Computed values

crystal & symmetry & case & method & remark & result \\
\hline
Cu & Fm-3m & cleavage through a sheet of Al on Cu sites in the (111) plane, 4.52 Al per nm² or 1 per 4 primitive cells of the plane, neutral cell, cut between atomic planes 2.06 Å apart & RPBE on rescaled r2SCAN geometries & the same calculation in r2SCAN missed its lab check & change in the relaxed work of separation per Al atom (its segregation energy from the crystal to the new surface, negative if it embrittles) -0.08 eV; relative change in the relaxed work of separation (from the pure crystal's) -2.6 % \\
Si & Fd-3m & cleavage through a sheet of Al on Si sites in the (111) plane, 1.95 Al per nm² or 1 per 4 primitive cells of the plane, neutral cell, cut between atomic planes 2.36 Å apart & PBEsol on rescaled r2SCAN geometries & not checked against measurements; may be of another magnetic state; may depend on the slab's thickness; less certain, as the guest may lift the face's reconstruction & change in the relaxed work of separation per Al atom (its segregation energy from the crystal to the new surface, negative if it embrittles) -0.72 eV; relative change in the relaxed work of separation (from the pure crystal's) -8.0 %; relaxed work of separation (both faces together) 2.61 J/m² \\